First-principles data

| formula | space group | case | method | result | measured |
|---|---|---|---|---|---|
| Zr3TaNi2 | Fmm2 | - | SevenNet-0 (machine-learned potential) | shear modulus (Hill average) 21.30 GPa; Young's modulus (Hill average) 60.98 GPa; Poisson's ratio (Hill average) 0.431; longitudinal speed of sound in a polycrystal 4.455 km/s; transverse speed of sound in a polycrystal 1.548 km/s; elastic Debye temperature 200.6 K | - |
| MoTa2VC3 | R3m | - | SevenNet-0 (machine-learned potential) | shear modulus (Hill average) 74.61 GPa; Young's modulus (Hill average) 196.9 GPa; elastic constant C11 292.0 GPa; elastic constant C12 137.5 GPa; elastic constant C13 133.7 GPa; elastic constant C33 246.3 GPa | - |
| RuPd3 | Pm-3m | - | PET-OMat-S (machine-learned potential) | shear modulus (Hill average) 75.87 GPa; Young's modulus (Hill average) 199.4 GPa; elastic constant C11 245.2 GPa; elastic constant C12 146.1 GPa; elastic constant C44 100.9 GPa; Poisson's ratio (Hill average) 0.314 | - |
| Cr3N2 | R-3m | - | PET-OMat-S (machine-learned potential) | shear modulus (Hill average) 18.96 GPa; Young's modulus (Hill average) 54.42 GPa; elastic constant C11 191.0 GPa; elastic constant C12 109.2 GPa; elastic constant C13 112.5 GPa; elastic constant C33 200.5 GPa | - |
| Hf2MoCu | Fm-3m | - | PET-OMAD-S (machine-learned potential) | shear modulus (Hill average) 55.59 GPa; Young's modulus (Hill average) 148.2 GPa; elastic constant C11 198.2 GPa; elastic constant C12 122.8 GPa; elastic constant C44 72.12 GPa; Poisson's ratio (Hill average) 0.333 | - |
| GeHgS2 | P-3m1 | - | GGA-PBEsol | shear modulus (Hill average) 11.01 GPa; Young's modulus (Hill average) 29.53 GPa; elastic constant C11 101.6 GPa; elastic constant C12 42.14 GPa; elastic constant C13 8.96 GPa; elastic constant C33 26.65 GPa | - |
| Tl2PBi | I-42d | - | MACE-MPA-0 (machine-learned potential) | shear modulus (Hill average) 8.03 GPa; Young's modulus (Hill average) 22.39 GPa; elastic constant C11 45.96 GPa; elastic constant C12 32.47 GPa; elastic constant C13 30.38 GPa; elastic constant C33 40.25 GPa | - |
| InP | P42/mnm | - | r²SCAN | shear modulus (Hill average) 23.72 GPa; Young's modulus (Hill average) 63.21 GPa; elastic constant C11 80.01 GPa; elastic constant C12 55.18 GPa; elastic constant C13 44.00 GPa | InP (F-43m): shear modulus = 33 GPa, Young's modulus = 89 GPa |
| α-MgSO4 | - | at 7.5 GPa | LDA | shear modulus (Hill average) 70.00 GPa; Young's modulus (Hill average) 175.8 GPa; Poisson's ratio (Hill average) 0.256; longitudinal speed of sound in a polycrystal 7.891 km/s; transverse speed of sound in a polycrystal 4.521 km/s | - |
| IrPdSi2 | Pmc21 | - | PET-OMat-S (machine-learned potential) | shear modulus (Hill average) 79.81 GPa; Young's modulus (Hill average) 208.2 GPa; Poisson's ratio (Hill average) 0.304; longitudinal speed of sound in a polycrystal 5.333 km/s; transverse speed of sound in a polycrystal 2.828 km/s; elastic Debye temperature 383.6 K | - |
| KBaBO3 | C2/m | - | GGA-PBEsol | shear modulus (Hill average) 22.49 GPa; Young's modulus (Hill average) 60.59 GPa; Poisson's ratio (Hill average) 0.347; longitudinal speed of sound in a polycrystal 4.721 km/s; transverse speed of sound in a polycrystal 2.285 km/s | - |
| MgCd3SeTe2S | Pm | - | MACE-MPA-0 (machine-learned potential) | shear modulus (Hill average) 14.13 GPa; Young's modulus (Hill average) 37.81 GPa; highest zone-centre vibration of the computed cell 292.3 cm⁻¹; energy of mixing from MgCd3SeTe3 and MgCd3SeS3 in the Amm2 structure 24.34 meV/atom; Poisson's ratio (Hill average) 0.338; longitudinal speed of sound in a polycrystal 3.484 km/s | - |